Calculated properties

formula & symmetry & functional & direct-transition absorption onset at α = 1 × 10⁴ cm⁻¹ [eV] & calculated excess of the optical onset over the energy gap [eV] & direct-transition absorption onset at α = 10 × 10⁴ cm⁻¹ [eV] & α_direct at λ = 589 nm [per μm] & ideal solar cell efficiency for a 0.5 μm thick absorber with direct absorption only [%] \\
\hline
Rb2NbOCl5 & I4mm & r²SCAN+rVV10 shifted to the HSE06 gap & 3.66 & 0.46 & 4.12 & 0.00 & 0.8 \\
monoclinic MgBr2·6H2O & C2/m & r²SCAN+rVV10 shifted to the HSE06 gap & 5.71 & 0.09 & 6.63 & 0.00 & 0.0 \\
tetragonal zinc silicon nitride & I-42d & r²SCAN shifted to the HSE06 gap & 4.86 & 0.27 & 5.84 & 0.00 & 0.0 \\
orthorhombic Cs3ReO5 & Cmcm & r²SCAN shifted to the HSE06 gap & 4.22 & 0.10 & 4.49 & 0.00 & 0.0 \\
monoclinic K2NaBiF6 & P21/c & r²SCAN shifted to the HSE06 gap+SOC & 5.54 & 0.04 & 5.54 & 0.00 & 0.0 \\
rhombohedral magnesium aluminate & R3m & r²SCAN shifted to the HSE06 gap & 6.54 & 0.04 & 7.59 & 0.00 & 0.0 \\
triclinic C11H9ClN2O2 & P-1 & r²SCAN+rVV10 shifted to the HSE06 gap & 3.99 & 0.06 & 4.08 & 0.00 & 0.0 \\
tetragonal CsNi(CN)2Br & I4/mmm & r²SCAN shifted to the HSE06 gap & 3.86 & 0.23 & 3.86 & 0.00 & 0.1 \\
monoclinic Cs2Rb3TlBr6 & C2/m & r²SCAN+rVV10 shifted to the HSE06 gap & 4.83 & 0.05 & 5.35 & 0.00 & 0.0 \\
trigonal CaCdCoF6 & P-31c & r²SCAN+U shifted to the HSE06 gap & 5.74 & 1.35 & 7.20 & 0.00 & 0.0 \\
orthorhombic CdInCrO4 & Imma & r²SCAN+U shifted to the HSE06 gap & 3.76 & 0.88 & 4.24 & 0.00 & 0.9 \\
Ba4ZrTi3O12 & R-3m & r²SCAN shifted to the HSE06 gap & 4.03 & 0.39 & 4.58 & 0.00 & 0.1 \\
rhombohedral Ba2La2MgTi3O12 & R-3m & r²SCAN shifted to the HSE06 gap & 4.05 & 0.12 & 4.37 & 0.00 & 0.0 \\
orthorhombic lanthanum indate & Pnma & r²SCAN shifted to the HSE06 gap & 4.74 & 0.43 & 5.21 & 0.00 & 0.0 \\
rhombohedral yttrium scandate & R-3 & r²SCAN shifted to the HSE06 gap & 6.34 & 0.13 & 6.48 & 0.00 & 0.0 \\
NH4MnBr3 & P63 & r²SCAN+U+rVV10 shifted to the HSE06 gap & 4.84 & 0.14 & 5.02 & 0.00 & 0.0 \\
tetragonal BaAg2O2 & I41/amd & r²SCAN shifted to the HSE06 gap & 3.48 & 0.42 & 3.61 & 0.00 & 1.5 \\
monoclinic Na2TlGaBr4 & P2/m & r²SCAN+rVV10 shifted to the HSE06 gap & 3.72 & 0.24 & 4.36 & 0.00 & 0.5 \\
C22H32MnN12O10 & P-1 & r²SCAN+rVV10 shifted to the HSE06 gap & 3.22 & 0.02 & 5.46 & 0.00 & 0.4 \\
tetragonal NiCoFeF6 & P42nm & r²SCAN+U shifted to the HSE06 gap & 4.01 & 0.41 & 6.16 & 0.00 & 0.1 \\
monoclinic BaCdP4O12 & P21/c & r²SCAN shifted to the HSE06 gap & 7.00 & 0.39 & 7.82 & 0.00 & 0.0 \\
monoclinic Co(NH3)6(SeCN)Cl2 & C2/m & r²SCAN+rVV10 shifted to the HSE06 gap & 4.35 & 0.15 & 4.49 & 0.00 & 0.0 \\
orthorhombic CaZnOSe & Cmc21 & r²SCAN shifted to the HSE06 gap & 3.30 & 0.10 & 4.48 & 0.00 & 2.1 \\
tetragonal RbNaTe & P4/nmm & r²SCAN+rVV10 shifted to the HSE06 gap & 2.89 & 0.07 & 3.86 & 0.00 & 5.6 \\